First-principles data

[vdW-DF2] Mo₃VS₆Se₂ in P3m1, neutral S antisite on the Se site (S(Se)) (site 1 of 2), supercell size: 36 atoms: density of states within about 0.4 eV of the Fermi energy = 0.170 states/eV per atom, degree of spin polarisation around EF = -29.94 %, total spin moment ms of the cell = 2.428 Bohr magnetons, maximum site-projected spin moment = 0.756 Bohr magnetons
[rVV10] Hf₂ZrTiSe₈ (hafnium zirconium titanium selenide) in P3m1, neutral Se monovacancy (V(Se)) (site 6 of 8), supercell size: 36 atoms: density of states within about 0.4 eV of the Fermi energy = 0.417 states/eV per atom
[HISS] RuZn4 in I4/m, Al substituting for Zn, 1 in 20: density of states within about 0.4 eV of the Fermi energy = 0.195 states/eV per atom
[r2SCAN meta-GGA] Mg₂Rh₅GaB₂ (magnesium rhodium gallium boride) in P4/mbm, Al atom occupying a B lattice site (Al(B)), site fraction 1/8: density of states within about 0.4 eV of the Fermi energy = 0.275 states/eV per atom
[SG4] Au₁₄CuIn intermetallic in Amm2: density of states within about 0.4 eV of the Fermi energy = 0.298 states/eV per atom
[HSE06 hybrid DFT] Pt₆PdSn intermetallic in P4/mmm, neutral Sn antisite on the Pd site (Sn(Pd)), supercell size: 32 atoms: density of states within about 0.4 eV of the Fermi energy = 0.726 states/eV per atom
[r²SCAN+rVV10] Pt₂S₂SeTe in Cm, Bi atom occupying a Pt lattice site (Bi(Pt)) (next to 1 S, 2 Se and 3 Te), site fraction 1/12: density of states within about 0.4 eV of the Fermi energy = 0.185 states/eV per atom
[optPBE-vdW] Sr2MnGaO5 in Ima2, neutral Cu interstitial, 36-atom cell: density of states within about 0.4 eV of the Fermi energy = 0.067 states/eV per atom, degree of spin polarisation around EF = 31.73 %, total spin moment ms of the cell = 17 Bohr magnetons, maximum site-projected spin moment = 3.772 Bohr magnetons
[DFT (PBEsol)] Ta₄Mo₃Ir intermetallic in Pmmm, neutral Ir monovacancy (V(Ir)), supercell size: 32 atoms: density of states within about 0.4 eV of the Fermi energy = 0.607 states/eV per atom
[HISS] CaMg₃Zn₈ intermetallic in Cm, Al atom occupying a Mg lattice site (Al(Mg)) (next to 3 Ca, 1 Mg and 12 Zn), site fraction 1/9: density of states within about 0.4 eV of the Fermi energy = 0.251 states/eV per atom
[r²SCAN+rVV10] MnPd₉Au₂ intermetallic in P4/mmm, Cd atom occupying an Au lattice site (Cd(Au)), site fraction 1/8: density of states within about 0.4 eV of the Fermi energy = 0.883 states/eV per atom, degree of spin polarisation around EF = -13.92 %, total spin moment ms of the cell = 24.83 Bohr magnetons, maximum site-projected spin moment = 4.268 Bohr magnetons
[r²SCAN+SOC] Rh₅In₆ intermetallic in Immm: density of states within about 0.4 eV of the Fermi energy = 0.398 states/eV per atom
[r²SCAN+D3(BJ)-ATM] YCuSi (yttrium copper silicide) in P6₃/mmc, neutral Y monovacancy (V(Y)), supercell size: 24 atoms: density of states within about 0.4 eV of the Fermi energy = 0.439 states/eV per atom
[DFT-LDA] Au₂Zn₂In intermetallic in P4/mbm, neutral In monovacancy (V(In)), supercell size: 30 atoms: density of states within about 0.4 eV of the Fermi energy = 0.290 states/eV per atom
[r2SCAN meta-GGA] Sc₂HfP₂ (scandium hafnium phosphide) in P4/mbm, Cl atom occupying a P lattice site (Cl(P)), site fraction 1/16: density of states within about 0.4 eV of the Fermi energy = 0.661 states/eV per atom
[SOGGA] Sc₃Pd₁₂Al intermetallic in P4/mmm, neutral Al antisite on the Pd site (Al(Pd)) (site 1 of 5), supercell size: 32 atoms: density of states within about 0.4 eV of the Fermi energy = 0.511 states/eV per atom
[MS-B86bl] HfZrBi intermetallic in Pnma: density of states within about 0.4 eV of the Fermi energy = 0.765 states/eV per atom
[r2SCAN meta-GGA] IrPt₂Ni₉ intermetallic in P4/mmm, Co atom occupying an Ir lattice site (Co(Ir)), site fraction 1/4: density of states within about 0.4 eV of the Fermi energy = 1.087 states/eV per atom, degree of spin polarisation around EF = -64.35 %, total spin moment ms of the cell = 37.53 Bohr magnetons, maximum site-projected spin moment = 2.033 Bohr magnetons
[r2SCAN meta-GGA] Sn₃Ge₈Si₃ in Cm, In atom occupying a Ge lattice site (In(Ge)) (site 5 of 8), site fraction 1/16: density of states within about 0.4 eV of the Fermi energy = 0.136 states/eV per atom
[DFT (PBEsol)] La₂AgCu₃Al₄ intermetallic in P4̄m2, neutral La antisite on the Cu site (La(Cu)) (4-fold site), supercell size: 30 atoms: density of states within about 0.4 eV of the Fermi energy = 0.544 states/eV per atom
[r2SCAN meta-GGA] MnRhAsO in P4/nmm, neutral Rh vacancy, 32-atom cell: density of states within about 0.4 eV of the Fermi energy = 0.272 states/eV per atom, total spin moment ms of the cell = 0.000 Bohr magnetons, maximum site-projected spin moment = 4.075 Bohr magnetons
[OFR2] Ga₄N₃As in Cm: density of states within about 0.4 eV of the Fermi energy = 0.060 states/eV per atom
[HSE06 hybrid DFT] La₂InGe₂ (lanthanum indium germanide) in P4/mbm, Hg atom occupying an In lattice site (Hg(In)), site fraction 1/6: density of states within about 0.4 eV of the Fermi energy = 0.373 states/eV per atom
[r²SCAN+D3(BJ)] Hf4TaSe5Te5 in P3m1, neutral F interstitial, 45-atom cell (remark: doubtful: the cells may differ in a second way, such as a distortion that only some of them made, so their differences needn't come from the stated change): density of states within about 0.4 eV of the Fermi energy = 0.226 states/eV per atom